Calculated properties

| formula | space group | functional | magnetic moment [μB per atom] |
|---|---|---|---|
| Zn$_{3}$VO$_{5}$ | P$\bar{1}$ | r2SCAN+U+rVV10 | 0.00 |